[rev-vdW-DF2] surface reaction OBO_ads → BO_ads + O_ads on single-crystal Rh(211) (remark: the barrier may be too low, as DFT didn't follow the whole path): d_TS(B-O), breaking bond = 2.01 Å, imaginary frequency of the transition state (magnitude, rigid slab) = 329 cm⁻¹, total net Bader charge of the adsorbed species in the TS geometry = -0.87 e, ΔE_ZPE‡ for the forward reaction = -0.05 eV